[PBEsol] (001) orthorhombic LiCu₂F₅ surface (Cmcm), 4.9 Å film: magnetic moment per atom = 0.2 μB/atom
[PBEsol] (010) orthorhombic TaNb₃Ru₄ surface (Cmmm), 5.9 Å film (remark: doubtful): DOS within ~0.2 eV of EF = 1.116 states/eV per atom
[PBEsol] (10-10) hexagonal RuNiSi surface (P-62m), 5.8 Å film: DOS within ~0.2 eV of EF = 1.100 states/eV per atom
[PET-OMat-S (machine-learned potential)] InGaS3 (R3c): elastic tensor component C44 = 8.06 GPa, VRH Poisson's ratio = 0.378, longitudinal sound velocity vl (polycrystalline) = 4.506 km s⁻¹, transverse acoustic velocity vT in polycrystalline form = 1.993 km s⁻¹, ΘD (elastic) = 243.5 K
[PBEsol+D3(BJ)] monoclinic Cd₄P₆ICl (C2) (remark: doubtful: it includes the strain energy of another functional's geometry): excess enthalpy over a mechanical mixture of C2/c Cd₂P₃Cl and C2/c Cd₂P₃I = 4.592 meV per atom
[rev-vdW-DF2] (001) monoclinic TiVSi₄ surface (P2/c), 8.1 Å film: DOS within ~0.2 eV of EF = 0.642 states/eV per atom
[r²SCAN] monoclinic SnGe₂Sb₂Te₆ (Cm): DOS within ~0.4 eV of EF = 0.166 states/eV per atom
[PBE] tetragonal In₂AsSb (P4mm): length of lattice vector a = 5.758 Å, lattice parameter c = 13.07 Å